Task: estimate the DFT (PBEsol) result for a (100)-oriented surface of ordered Sc0.5Al0.5N (P4/nmm) (12.3 Å film).
Answer: CBM depth below vacuum 3.22 eV

Task: estimate the DFT (r2SCAN) result for the P(O) defect (site 1 of 3) in a sheet of arsenic dioxide (1 in 16) (remark: doubtful).
Answer: CBM depth below vacuum 6.06 eV

Q: What does HSE12 give for the At(Cd)^{0} defect in a sheet of At2 Cd1 (36-atom cell)?
A: The CBM depth below vacuum is 4.79 eV.

Q: What does DFT-LDA give for an ultrathin sheet of Hf1 S6 Sn1 Ti1 (R3) (2 layers) (remark: doubtful: the cells may differ in a second way, such as a distortion that only some of them made, so their differences needn't come from the stated change)?
A: The CBM depth below vacuum is 6.26 eV.

Q: What does DFT (PBEsol) give for a (100)-oriented surface of ordered CdS0.4Se0.6 (C2) (14.2 Å film)?
A: The CBM depth below vacuum is 4.98 eV.

Task: estimate the TASK result for a (110)-oriented surface of ordered Mg0.5Hg0.5Se (I-42d) (4.2 Å film).
Answer: CBM depth below vacuum 3.14 eV

Q: What does DFT (PBEsol) give for a neutral S vacancy (next to 3 Al and 1 Ga) in a sheet of GaAlS3 (20-atom cell) (remark: doubtful)?
A: The CBM depth below vacuum is 3.98 eV.

Q: What does DFT (PBEsol) give for a (11-20)-oriented film of As1 Hg1 P1 (about 9 Å thick (on the ordered crystal's own axes), with N for the outermost P)?
A: The CBM depth below vacuum is 4.51 eV.

Q: What does r2SCAN+D3(BJ) give for a sheet of Hf2ZrS4Te2 (C2/m) (2 layers)?
A: The CBM depth below vacuum is 5.00 eV.

Q: What does r2SCAN+D3(BJ) give for an ultrathin sheet of ordered HfSe1.5Te0.5 (Pm) (1 layer)?
A: The CBM depth below vacuum is 4.88 eV.

Q: What does r2SCAN+D3(BJ)-ATM give for a (100)-oriented surface of Ir1 O4 Ta1 (C2/m) (11.9 Å film)?
A: The CBM depth below vacuum is 5.36 eV.

Task: estimate the hybrid DFT (HSE06) result for a sheet of In2TeS (remark: doubtful).
Answer: CBM depth below vacuum 4.50 eV

Task: estimate the DFT-LDA result for a (010)-oriented surface of strontium arsenide (Immm) (8.9 Å film).
Answer: CBM depth below vacuum 2.10 eV

Task: estimate the r2SCAN+D3(BJ) result for a (010)-oriented surface of Ca1 Cu1 Sc1 Se3 (P2_1/m) (7.7 Å film).
Answer: CBM depth below vacuum 3.51 eV

Q: What does HSE12 give for the (110) surface of CsBeCl3 (C2/m) (14.0 Å film)?
A: The CBM depth below vacuum is 0.80 eV.

Q: What does SCAN+rVV10 give for an ultrathin sheet of Pd1 Se4 Sn1 (C2/m) (2 layers)?
A: The CBM depth below vacuum is 5.09 eV.

Task: estimate the DFT (PBEsol) result for the V(Al)^{0} defect in a sheet of Al1 Cl1 S1 (36-atom cell) (remark: doubtful).
Answer: CBM depth below vacuum 7.07 eV

Task: estimate the HSEsol result for a sheet of InGeTe3 (R-3) (1 layer).
Answer: CBM depth below vacuum 4.18 eV

Q: What does DFT (r2SCAN) give for the Se(As) defect in a sheet of As1 P3 (1 in 12) (remark: doubtful)?
A: The CBM depth below vacuum is 4.50 eV.

Task: estimate the HSE06+D3 result for an ultrathin sheet of Mo1 S1 Se1 (Pnnm) (3 layers).
Answer: CBM depth below vacuum 3.92 eV

Task: estimate the DFT-LDA result for a (100)-oriented surface of ordered Ga0.4Al0.6P (C2) (17.3 Å film).
Answer: CBM depth below vacuum 4.76 eV

Q: What does DFT (r2SCAN) give for the (010) surface of InGaS2Se (Cm) (7.6 Å film)?
A: The CBM depth below vacuum is 4.12 eV.

Q: What does SOGGA give for a (10-10)-oriented surface of Hg1 S2 Sn1 (P-3m1) (12.6 Å film)?
A: The CBM depth below vacuum is 5.07 eV.

Q: What does rVV10 give for a sheet of Sn3Ge2S2Se8 (Cm) (1 layer) (remark: doubtful)?
A: The CBM depth below vacuum is 5.81 eV.

Task: estimate the DFT-LDA result for an ultrathin sheet of Ca1 P1 S3 (C2/m) (2 layers).
Answer: CBM depth below vacuum 4.63 eV

Task: estimate the DFT-LDA result for the P(N) defect in a sheet of At1 Hf1 N1 (1 in 8) (remark: doubtful).
Answer: CBM depth below vacuum 4.39 eV

Task: estimate the r2SCAN+SOC result for a (10-11)-oriented surface of F6 Pd1 Tl2 (P-3m1) (10.4 Å film).
Answer: CBM depth below vacuum 5.82 eV

Q: What does DFT (PBEsol) give for a (100)-oriented surface of strontium selenite (P2_1/m) (8.4 Å film)?
A: The CBM depth below vacuum is 1.49 eV.

Q: What does HISS+SOC give for a (010)-oriented surface of ordered PbS0.75Se0.25 (P2_1/m) (8.4 Å film)?
A: The CBM depth below vacuum is 3.54 eV.

Task: estimate the r2SCAN+rVV10 result for a (110)-oriented surface of ordered Hg0.5Zn0.5Te (I-42d) (13.4 Å film).
Answer: CBM depth below vacuum 4.01 eV

Task: estimate the r2SCAN+rVV10 result for the (010) surface of Rb2NaMnO4 (P21/m) (14.9 Å film).
Answer: CBM depth below vacuum 2.33 eV

Task: estimate the HISS+SOC result for the (010) surface of BaPbHgO2Br2 (Cm) (4.1 Å film).
Answer: CBM depth below vacuum 2.43 eV